First-principles data

crystal & space group & case & method & remark & result & measured \\
\hline
In3Al3P5As & P3m1 & - & GFN1-xTB (tight binding) & - & lowest ω_opt(Γ) (< 0 if imaginary) 27.53 cm⁻¹ & - \\
NbMoCN & R3m & - & PET-MAD-S 1.6 (machine-learned potential) & - & lowest ω_opt(Γ) (< 0 if imaginary) 165.6 cm⁻¹ & - \\
Si & C2/m & - & PBEsol & - & lowest ω_opt(Γ) (< 0 if imaginary) 71.91 cm⁻¹ & - \\
MoWTe4 & P-6m2 & - & rVV10 & - & lowest ω_opt(Γ) (< 0 if imaginary) 21.96 cm⁻¹ & - \\
ZrSi5N8 & Pm & - & GFN1-xTB (tight binding) & - & lowest ω_opt(Γ) (< 0 if imaginary) 64.81 cm⁻¹ & - \\
InGaN2 & P3m1 & +1.5% axial strain along [1-100] at fixed cross-section & PBEsol & - & lowest ω_opt(Γ) (< 0 if imaginary) 106.3 cm⁻¹ & - \\
ZrHfSi2 & Pmmn & - & PET-OMAD-S (machine-learned potential) & - & lowest ω_opt(Γ) (< 0 if imaginary) -112.3 cm⁻¹ & - \\
PdCoNi6 & R-3m & - & PET-OMat-S (machine-learned potential) & - & lowest ω_opt(Γ) (< 0 if imaginary) 63.33 cm⁻¹ & - \\
CoNi2Cu2 & R3m & - & PET-OMat-S (machine-learned potential) & - & lowest ω_opt(Γ) (< 0 if imaginary) 74.66 cm⁻¹ & - \\
MnB2 & P6/mmm & -1.2% isotropic strain within the (11-20) plane & r²SCAN & not the ground state; doubtful & lowest ω_opt(Γ) (< 0 if imaginary) 322.7 cm⁻¹ & - \\
GeSi4C4Sn & P3m1 & - & MACE-MPA-0 (machine-learned potential) & doubtful: it relaxed to a cell whose proportions differ from the given one's by over 8% & lowest ω_opt(Γ) (< 0 if imaginary) 56.05 cm⁻¹ & - \\
Pd4GeSi & C2/m & - & MACE-MPA-0 (machine-learned potential) & doubtful & lowest ω_opt(Γ) (< 0 if imaginary) 85.96 cm⁻¹ & - \\
Hg5S3Se2 & I-4m2 & - & Stillinger-Weber (force field) & - & lowest ω_opt(Γ) (< 0 if imaginary) 39.00 cm⁻¹ & - \\
Ga & Cmce & - & r²SCAN & - & lowest ω_opt(Γ) (< 0 if imaginary) 73.30 cm⁻¹ & - \\
MgAl2HfO6 & P4/mmm & at 6 GPa & PBE & - & lowest ω_opt(Γ) (< 0 if imaginary) -214.6 cm⁻¹ & - \\
4H-SnS2 & P6_3mc & +0.8% isotropic strain within the (0001) plane & PBE+D3(BJ) & - & lowest ω_opt(Γ) (< 0 if imaginary) 29.50 cm⁻¹; ε_∞ (isotropic average) 8.035 & unstrained SnS2 (P-3m1): electronic permittivity 5.7 (along c, infrared reflectivity) \\